Calculated properties

According to PET-OMat-S (machine-learned potential), Heusler MnNi₂Si has an average volume per atom of 11.5 Å³ per atom.
According to PBE, tetragonal CoPtCuNi (space group P4mm) has a formation energy from the elements of 0.01 eV atom⁻¹.
According to PBEsol, trigonal GePbC₂ (space group P3m1) has an electronic density of states near the Fermi level (within about 0.2 eV) of 0.266 states/eV per atom and a mean Fermi speed of 5.345 10⁵ m/s.
At the PBE level, monoclinic BaZrSb₆ (space group C2/m) ((001)-plane biaxial strain: +2.4%) shows a total energy per atom referenced to zero strain of 5.042 meV per atom and a half-trace of the in-plane stress tensor (compression negative) of 1.015 GPa.
According to PBEsol, orthorhombic W₂MoO₉ (space group Cmmm) (applied [010]–[100] shear of +1.12%) (remark: doubtful: the gap is so narrow that the bands may be inverted) has an average electron effective mass of 0.22 mₑ.
According to PBE+SOC, an ultrathin sheet of germanium ditelluride (GeTe₂) (remark: doubtful) has a workfunction of 4.28 eV.
At the PBEsol level, monoclinic Al₄NPAs₂ (space group Cm) ((001)-plane biaxial strain: +3%) shows an average volume per atom of 19.1 Å³ per atom.
At the EAM (force field) level, tetragonal Fe₂Pt₃Pd₃ (space group P4mm) shows an average volume per atom of 13.9 Å³ per atom.